{"compound": "1:2 ordered perovskite Ba3ZnTa2O9", "method": "DD-r2SCANH with spin-orbit coupling", "smallest vertical gap relative to the band gap E_g, both from DD-r2SCANH [eV]": 0.12}
{"compound": "triclinic BaGe7P10", "space_group": "P1, no. 1", "method": "DD-r2SCANH with spin-orbit coupling", "smallest vertical gap relative to the band gap E_g, both from DD-r2SCANH [eV]": 0.23}
{"compound": "delafossite CuGaO2", "space_group": "R-3m", "method": "DD-r2SCANH with spin-orbit coupling", "smallest vertical gap relative to the band gap E_g, both from DD-r2SCANH [eV]": 1.30}
{"compound": "tetragonal BaNd2ZnO5", "space_group": "I4/mcm, no. 140", "method": "DD-r2SCANH", "remark": "4f levels left out", "smallest vertical gap relative to the band gap E_g, both from DD-r2SCANH [eV]": 0.21}
{"compound": "KLuW2O8", "space_group": "C2/c", "method": "DD-r2SCANH with spin-orbit coupling", "smallest vertical gap relative to the band gap E_g, both from DD-r2SCANH [eV]": 0.02}
{"compound": "pyrite-type MgSe2", "space_group": "Pa-3, no. 205", "method": "DD-r2SCANH with spin-orbit coupling", "smallest vertical gap relative to the band gap E_g, both from DD-r2SCANH [eV]": 0.11}
{"compound": "ZnHfF6", "space_group": "R-3", "method": "DD-r2SCANH with spin-orbit coupling", "smallest vertical gap relative to the band gap E_g, both from DD-r2SCANH [eV]": 0.44}
{"compound": "defect chalcopyrite ZnAl2Se4", "method": "DD-r2SCANH with spin-orbit coupling", "smallest vertical gap relative to the band gap E_g, both from DD-r2SCANH [eV]": 0.00}